{"compound": "Ba3Cu2", "space_group": "P-3m1", "method": "r2SCAN", "average volume of barium atoms by Bader partitioning [Å^3]": 34.7, "average volume of copper atoms by Bader partitioning [Å^3]": 38.7}
{"compound": "AlAg3Pd4", "space_group": "I4/mmm, No. 139", "method": "r2SCAN", "average volume of palladium atoms by Bader partitioning [Å^3]": 17.5, "average volume of silver atoms by Bader partitioning [Å^3]": 15.6, "average volume of aluminum atoms by Bader partitioning [Å^3]": 7.4}
{"compound": "BiY2Tl3Se6", "space_group": "C2/m, No. 12", "method": "r²SCAN+rVV10", "average volume of thallium atoms by Bader partitioning [Å^3]": 30.5, "average volume of yttrium atoms by Bader partitioning [Å^3]": 15.4, "average volume of bismuth atoms by Bader partitioning [Å^3]": 23.5, "average volume of selenium atoms by Bader partitioning [Å^3]": 33.5}
{"compound": "PuPbAgSe3", "space_group": "P2_1/m, No. 11", "method": "r²SCAN+rVV10", "average volume of silver atoms by Bader partitioning [Å^3]": 18.9, "average volume of lead atoms by Bader partitioning [Å^3]": 25.4, "average volume of plutonium atoms by Bader partitioning [Å^3]": 21.1, "average volume of selenium atoms by Bader partitioning [Å^3]": 31.2}
{"compound": "In4LaSr2Ba", "space_group": "R-3m, No. 166", "method": "r2SCAN", "average volume of barium atoms by Bader partitioning [Å^3]": 29.9, "average volume of strontium atoms by Bader partitioning [Å^3]": 21.8, "average volume of lanthanum atoms by Bader partitioning [Å^3]": 28.0, "average volume of indium atoms by Bader partitioning [Å^3]": 42.6}
{"compound": "PuSbSe", "space_group": "P4/nmm", "method": "r²SCAN+rVV10", "average volume of plutonium atoms by Bader partitioning [Å^3]": 21.1, "average volume of antimony atoms by Bader partitioning [Å^3]": 27.4, "average volume of selenium atoms by Bader partitioning [Å^3]": 28.7}
{"compound": "KCsS", "space_group": "Pnma, No. 62", "method": "r²SCAN+rVV10", "average volume of cesium atoms by Bader partitioning [Å^3]": 39.1, "average volume of potassium atoms by Bader partitioning [Å^3]": 21.4, "average volume of sulfur atoms by Bader partitioning [Å^3]": 41.5}
{"compound": "In9Mg3Ca", "space_group": "C2/m, No. 12", "method": "r2SCAN", "average volume of calcium atoms by Bader partitioning [Å^3]": 17.9, "average volume of magnesium atoms by Bader partitioning [Å^3]": 7.8, "average volume of indium atoms by Bader partitioning [Å^3]": 32.1}
{"compound": "CuPt3Pd6", "space_group": "P2_1/m, No. 11", "method": "r2SCAN", "average volume of palladium atoms by Bader partitioning [Å^3]": 14.5, "average volume of platinum atoms by Bader partitioning [Å^3]": 16.3, "average volume of copper atoms by Bader partitioning [Å^3]": 11.2}
{"compound": "celsian (Al2BaSi2O8)", "method": "r2SCAN", "average volume of barium atoms by Bader partitioning [Å^3]": 25.8, "average volume of aluminum atoms by Bader partitioning [Å^3]": 3.5, "average volume of silicon atoms by Bader partitioning [Å^3]": 2.8, "average volume of oxygen atoms by Bader partitioning [Å^3]": 18.3}
{"compound": "MnK2Se2S", "space_group": "P-1, No. 2", "method": "r²SCAN+rVV10", "average volume of potassium atoms by Bader partitioning [Å^3]": 21.7, "average volume of manganese atoms by Bader partitioning [Å^3]": 11.9, "average volume of selenium atoms by Bader partitioning [Å^3]": 41.4, "average volume of sulfur atoms by Bader partitioning [Å^3]": 32.4}
{"compound": "Au2MgY2", "space_group": "P4/mbm, No. 127", "method": "r2SCAN", "average volume of yttrium atoms by Bader partitioning [Å^3]": 16.4, "average volume of magnesium atoms by Bader partitioning [Å^3]": 13.1, "average volume of gold atoms by Bader partitioning [Å^3]": 36.2}